Calculated properties

formula  symmetry  system  method  remark  result  observed
TiO2/SiO2 superlattice (rutile phase, (100) stacking)  -  alternating 3 and 3 cation planes, zero stress, space group P2/m, ideal rutile axes  DFT (PBEsol)  not checked against measurements  lattice parameter along the a axis 4.459 Å; cell parameter along the b axis 4.347 Å; c lattice parameter 2.805 Å; formula unit volume Vfu 27.18 Å^3; max. cell-angle deviation from 90° 0.2 degrees  -
polar orthorhombic ZrO2 (space group 29) with a cation-site Ti fraction of 6.25%  -  (111) film, +2% epitaxial strain, one Zr30Ti2O64 SQS supercell  DFT (r2SCAN)  not checked against measurements  cell parameter a 5.352 Å; unit-cell edge b 5.087 Å; c-axis lattice constant 5.108 Å  -
(Sr, Ti)-codoped w-AlN with Sr on 8.33% and Ti on 8.33% of cation sites  -  cell and ions relaxed to zero stress, single Al40Sr4Ti4N48 SQS cell  r2SCAN+rVV10  not checked against measurements  cell parameter a 3.193 Å; c-axis lattice constant 5.062 Å  -
wurtzite-structure Al0.75Sc0.25N with 6.25% cation-site occupancy by silicon and 2.08% charge-compensating metal-site vacancies  -  (0001) film, 0% epitaxial strain, one Al32Sc12Si3N48 SQS supercell  r2SCAN+rVV10  not checked against measurements  cell parameter a 3.212 Å; c-axis lattice constant 4.992 Å  -
(Be, Ta) co-doped rutile TiO2 with 1 Be and 2 Ta on Ti sites in 16 formula units  -  lowest-energy arrangement identified, zero stress, space group Cm (No. 8), axes of the ideal rutile cell with a ≤ b  DFT-LDA  not checked against measurements; the rutile cell is partly reconstructed; the rutile cell can't hold a distortion that may lower it  lattice parameter along the a axis 4.564 Å; cell parameter along the b axis 4.625 Å; c lattice parameter 2.921 Å; formula unit volume Vfu 30.82 Å^3; max. cell-angle deviation from 90° 0.1 degrees  -
wurtzite AlN with an Y cation site fraction of 8.33% and every dopant column along c fully occupied  -  Al44Y4N48 supercell, cell shape and volume relaxed to zero stress  DFT-LDA  not checked against measurements  cell parameter a 3.145 Å; c-axis lattice constant 4.992 Å  -
polar orthorhombic (Pca21) Hf0.5Zr0.5O2 with Zn on 6.25% of the cation sites and compensating vacancies on 3.12% of the O sites  -  stress-free, one quasi-random Hf15Zr15Zn2O62 cell  DFT (r2SCAN)  not checked against measurements  cell parameter a 5.242 Å; unit-cell edge b 5.055 Å; c-axis lattice constant 5.094 Å  -
zinc blende GaN co-doped with 16.7% Mg and 16.7% Ti on the cation sites  -  cell and ions relaxed to zero stress, single Ga32Mg8Ti8N48 SQS cell  DFT (PBEsol)  not checked against measurements  cell parameter a 4.544 Å  -
the 180° domain wall on (10-10) in wurtzite Zn0.500Mg0.500O  -  the zigzag inversion boundary IDB*, one random arrangement of 216 sites  r2SCAN+rVV10  -  single-domain lattice parameter a 3.247 Å; monodomain lattice parameter c 5.132 Å  -
(Li, Zr)-codoped w-GaN with Li on 2.08% and Zr on 4.17% of cation sites  -  cell and ions relaxed to zero stress, single Ga45Zr2LiN48 SQS cell  DFT-LDA  not checked against measurements  cell parameter a 3.172 Å; c-axis lattice constant 5.148 Å  -
Pca2₁ HfO2 with 3.12% Mn on cation sites, compensated by vacancies on 1.56% of O sites  -  cell and ions relaxed to zero stress, single Hf31MnO63 SQS cell  DFT (PBEsol)  not checked against measurements  cell parameter a 5.224 Å; unit-cell edge b 5.014 Å; c-axis lattice constant 5.054 Å  -
hexagonal MoNiP2  P63/mmc  -  DFT (r2SCAN)  -  unit-cell edge length a 3.333 Å; c lattice constant 11.128 Å  -
wurtzite-type GaN with indium substituted on 16.7% of the cation sites  -  (0001) film, 0% epitaxial strain, one Ga40In8N48 SQS supercell  DFT (r2SCAN)  not checked against measurements  cell parameter a 3.244 Å; c-axis lattice constant 5.272 Å  -
rutile cell of 8 TiO2 formula units with 2 Ti replaced with Ga and 1 O atom removed  -  pseudomorphic (110) film on RuO2, lowest-energy arrangement identified, space group P1, parent rutile axes, a ≤ b  DFT-LDA  not checked against measurements; for one orientation of the dopants  lattice parameter along the a axis 4.453 Å; cell parameter along the b axis 4.463 Å; c lattice parameter 3.078 Å; formula unit volume Vfu 30.55 Å^3; max. cell-angle deviation from 90° 2.5 degrees  -
wurtzite-type Zn0.67Mg0.33O with calcium substituted on 8.33% of the cation sites  -  cell and ions relaxed to zero stress, single Zn28Mg16Ca4O48 SQS cell  DFT (PBEsol)  not checked against measurements  cell parameter a 3.292 Å; c-axis lattice constant 5.184 Å  -
wurtzite AlN with B on 8.33% of the cation sites  -  (0001) film at +1% biaxial strain, one quasi-random Al44B4N48 cell  DFT-LDA  not checked against measurements  cell parameter a 3.076 Å; c-axis lattice constant 4.846 Å  -
polar orthorhombic (Pca21) HfO2 with uncompensated vacancies on 3.12% of the O sites  -  (111) film at -2% biaxial strain, Hf32O62 cell  DFT-LDA  not checked against measurements  cell parameter a 5.135 Å; unit-cell edge b 4.936 Å; c-axis lattice constant 4.942 Å  -
Ruddlesden-Popper-type Ba2HfO4  -  cell and ions fully relaxed at 0 GPa, I4/mmm, Ruddlesden-Popper prototype axes ordered a ≤ b  r2SCAN+rVV10  -  lattice parameter along the a axis 4.152 Å; cell parameter along the b axis 4.152 Å; c lattice parameter 13.435 Å; formula unit volume Vfu 115.82 Å^3  -
Pca2₁ Hf0.5Zr0.5O2 with 12.5% Y on cation sites, compensated by vacancies on 3.12% of O sites  -  cell and ions relaxed to zero stress, single Hf14Zr14Y4O62 SQS cell  DFT (r2SCAN)  -  cell parameter a 5.273 Å; unit-cell edge b 5.090 Å; c-axis lattice constant 5.140 Å  -
P6_3mc AlN  -  relaxed lattice, no epitaxial constraint  r2SCAN+rVV10  -  cell parameter a 3.104 Å; c-axis lattice constant 4.973 Å  -
wurtzite AlN with B on 4.17% of the cation sites and La on 4.17% of the cation sites  -  stress-free, one quasi-random Al44B2La2N48 cell  hybrid DFT (HSE06)  not checked against measurements  cell parameter a 3.118 Å; c-axis lattice constant 4.994 Å  -
(Li, Ti)-codoped w-GaN with Li on 4.17% and Ti on 8.33% of cation sites  -  cell and ions relaxed to zero stress, single Ga42Ti4Li2N48 SQS cell  DFT (r2SCAN)  not checked against measurements  cell parameter a 3.196 Å; c-axis lattice constant 5.182 Å  -
Pca2₁ ZrO2 with 12.5% La on cation sites, compensated by vacancies on 3.12% of O sites  -  (001) film, +2% epitaxial strain, one Zr28La4O62 SQS supercell  DFT (PBEsol)  not checked against measurements; the polar phase is strongly distorted  cell parameter a 5.362 Å; unit-cell edge b 5.230 Å; c-axis lattice constant 5.120 Å  -
polar orthorhombic (Pca21) Hf0.5Zr0.5O2 with Sc on 6.25% of the cation sites and compensating vacancies on 1.56% of the O sites  -  (001) film at +1% biaxial strain, one quasi-random Hf15Zr15Sc2O63 cell  DFT (PBEsol)  not checked against measurements  cell parameter a 5.285 Å; unit-cell edge b 5.084 Å; c-axis lattice constant 5.035 Å  -
Zr2Rh  I4/mcm  -  DFT (r2SCAN)  the lattice has imaginary phonons at 295 K in one or more functionals  unit-cell edge length a 6.492 Å; c lattice constant 5.657 Å  a = 6.49, c = 5.605 Å (CuAl2 type, reacted at 1130 C)
polar orthorhombic (Pca21) ZrO2 with Y on 3.12% of the cation sites, Ga on 3.12% of the cation sites and compensating vacancies on 1.56% of the O sites  -  stress-free, one quasi-random Zr30YGaO63 cell  hybrid DFT (HSE06)  not checked against measurements  cell parameter a 5.263 Å; unit-cell edge b 5.064 Å; c-axis lattice constant 5.094 Å  -
rock salt-type ZnO:Be (25% of cations)  -  cell and ions relaxed to zero stress, single Zn36Be12O48 SQS cell  r2SCAN+rVV10  not checked against measurements  cell parameter a 4.222 Å  -
Ruddlesden-Popper Sr3Ti2O7 with 2 La and 2 Na substituting for Sr per 2 formula units  -  lowest arrangement found, stress-free, space group Cc, the ideal Ruddlesden-Popper cell's axes a ≤ b  r2SCAN+rVV10  not checked against measurements  lattice parameter along the a axis 3.831 Å; cell parameter along the b axis 3.831 Å; c lattice parameter 20.537 Å; formula unit volume Vfu 150.71 Å^3; mean octahedron–anion–octahedron bond angle 161.4 degrees; max. cell-angle deviation from 90° 0.1 degrees  -
wurtzite Al0.833Ga0.167N, 180° domain wall, (10-10) wall plane  -  IDB* (zigzag) domain wall, one random supercell of 216 sites, no configurational averaging  r2SCAN+rVV10  -  single-domain lattice parameter a 3.115 Å; monodomain lattice parameter c 5.013 Å  -
GaN:La (16.7 cat%), layered hexagonal structure with the layers fixed flat  -  +1% biaxial strain relative to the wurtzite phase's (0001) plane, one Ga40La8N48 SQS cell  DFT (r2SCAN)  not checked against measurements  cell parameter a 3.355 Å; c-axis lattice constant 5.422 Å  -
polar orthorhombic (Pca21) HfO2 with Y on 3.12% of the cation sites and Ta on 3.12% of the cation sites  -  stress-free, one quasi-random Hf30YTaO64 cell  hybrid DFT (HSE06)  not checked against measurements  cell parameter a 5.250 Å; unit-cell edge b 5.039 Å; c-axis lattice constant 5.067 Å  -
Hf-doped rocksalt GaN with Hf on 18.8% of cation sites and charge-compensating cation vacancies on 6.25%  -  cell and ions relaxed to zero stress, single Ga36Hf9N48 SQS cell  DFT-LDA  not checked against measurements  cell parameter a 4.276 Å  -